| Compound | Symmetry | Method | Shear modulus [GPa] | Modulus of elasticity in tension [GPa] |
|---|---|---|---|---|
| Sr2Bi2O2S3 | C2/m | DFT-r2SCAN | 25 | 63 |
| vanadium boride V₃B₂ | No. 127 | DFT-r2SCAN | 215 | 509 |